clinopyroxene CoGeO₃, Ga_Ge, 1/8 substitution by r2SCAN meta-GGA (remark: doubtful) => energy of substitution -0.59 eV